- rhombohedral AgTaO3 in R3c, rhombohedral, single point on the r2SCAN geometry: G0W0 from r2SCAN, plus r2SCAN's shift by spin-orbit coupling calculated band gap E_g 3.59 eV